First-principles data

## Pb2Pt (Fm-3m, No. 225)
DFT (PBEsol) results
average DOS within approximately ±0.2 eV of the Fermi level: 0.486 states/eV per atom
mean Fermi speed: 8.815 10⁵ m/s
Voigt–Reuss–Hill shear modulus: 16.10 GPa
Hill-averaged Young's modulus: 45.42 GPa
C11: 123.0 GPa
C12: 64.98 GPa

## CdY3C (Pm-3m), on the lattice of MgY3C
DFT (PBEsol) results
remark: doubtful: the average over energy may be far from the value at the Fermi level itself, and can even change the other way
average DOS within approximately ±0.2 eV of the Fermi level: 1.413 states/eV per atom

## Pb4CGe3 (P-4m2, No. 115), +3% biaxial strain in the (001) plane, other dimensions held
DFT-LDA results
average DOS within approximately ±0.2 eV of the Fermi level: 0.282 states/eV per atom

## BaSrAlGe (Amm2)
hybrid DFT (HSE06) results
average DOS within approximately ±0.2 eV of the Fermi level: 0.375 states/eV per atom
mean Fermi speed: 3.779 10⁵ m/s
Voigt–Reuss–Hill shear modulus: 21.50 GPa
Hill-averaged Young's modulus: 52.07 GPa
Poisson's ratio (Voigt–Reuss–Hill average): 0.211
polycrystalline longitudinal elastic wave velocity v_l: 3.824 km s⁻¹